With GFN1-xTB (tight binding), we obtain for W₃TiS₂Se₆ [Pm] a calculated VBM–CBM gap of 0.0 eV.